Calculated properties

The point defect F_{C} in diamond (carbon) (charge -2, spin 1/2, about Cs symmetry, nucleus: C with 4 C at 1.46 to 1.55 Å, 1.46 Å from the atom with the most spin) was studied in HSE06, where its isotropic ¹³C hyperfine coupling a equals -26.2 MHz, its axial ¹³C hyperfine coupling b (A∥ = a + 2b) equals 1.02 MHz, its net spin on the atom (in its Voronoi cell) equals -0.007 electrons, its net s spin on the atom (in its PAW sphere) equals -0.004 electrons and its net p spin on the atom (in its PAW sphere) equals -0.018 electrons.
The C_{i}-O_{i} associate in 4H-carborundum (4H polytype, charge +1, spin 1/2, about Cs symmetry, nucleus: C with 2 C at 1.44 to 1.48 Å and 1 Si at 1.72 Å, part of the defect and with the most spin) was studied in HSE06, where its isotropic ¹³C hyperfine coupling a equals 56.1 MHz, its axial ¹³C hyperfine coupling b (A∥ = a + 2b) equals 52.4 MHz, its net spin on the atom (in its Voronoi cell) equals 0.518 electrons, its net s spin on the atom (in its PAW sphere) equals 0.017 electrons and its net p spin on the atom (in its PAW sphere) equals 0.284 electrons.